Calculated properties

compound  system  theory  remark  C_Q(⁶⁷Zn) [MHz]
a-InGaZnO (In:Ga:Zn = 1:1:2)  Zn atom (bonded to 3 O; 3.44 Å from the defect) at an O vacancy holding two H (charge 0; as two H on metals; the missing O was bonded to 1 In, 1 Ga and 2 Zn; nearest metals In at 1.9 Å, Zn at 2.4 Å, Zn at 2.4 Å, Ga at 2.7 Å and Zn at 3.4 Å)  LAK on r²SCAN geometries  such values missed their lab check; a learned potential made the glass; includes a lasting rearrangement of the glass  51.6